Q: What does GGA-PBEsol give for ScZnAsO in R-3m?
A: The formation energy is -1.68 eV per atom.